Calculated properties

* rhombohedral Co2Cu3 (space group R-3m): GGA-PBE unit cell dimension a 2.511 Å, c 31.72 Å, crystal density 8.877 g/cm³, average nearest-neighbor distance 2.511 Å